Computed values

Crystal, Space group, Case, Theory, Remark, Result
TaMnSe₅, P2₁/m, "+1.5% uniaxial strain along [010], other dimensions held", r2SCAN+rVV10, not the ground state, density of states within about 0.4 eV of the Fermi level 0.278 states/eV per atom; spin polarisation near the Fermi level 67.35 %; largest spin moment on one atom 3.820 μB
NbV₇B₈, C2, +2% biaxial strain in the (001) plane, v2-sregTM, -, density of states within about 0.4 eV of the Fermi level 0.377 states/eV per atom
Li₂CdSn, F4̄3m, on the lattice of Li2MgSn, sX-LDA, -, density of states within about 0.2 eV of the Fermi level 0.088 states/eV per atom
Ni₄AuIn, C2/m, at 5 GPa, WC, -, density of states within about 0.2 eV of the Fermi level 1.203 states/eV per atom
Mg8Ag6AlGa, I4/mmm, -, TM, -, density of states within about 0.4 eV of the Fermi level 0.300 states/eV per atom
UPd₂Al₃, P6/mmm, -, PBEsol+D3(BJ)-ATM, not the ground state, transverse speed of sound in a polycrystal 2.968 km/s; elastic Debye temperature 385.6 K
PdCo2Si4, R-3m, -, MACE-MPA-0 (machine-learned potential), -, bulk modulus 150 GPa
CrPt, P4/mmm, "-3% uniaxial strain along [001], other dimensions held", mBEEF, -, net moment 0.00 μB/atom
Y₂MnNi₄As₃, P4̄m2, -, r2SCAN meta-GGA, -, energy of formation -0.83 eV/atom
V₅Ga₄, I4/mmm, -, DFT (PBEsol), -, volume 13.9 Å³/atom
Rb₂CaSn₂Se₄, C2/m, -, PET-OMat-S (machine-learned potential), -, volume 33.4 Å³/atom
RePd₂Co, I4/mmm, -, DFT (PBEsol), -, calculated band gap 0.00 eV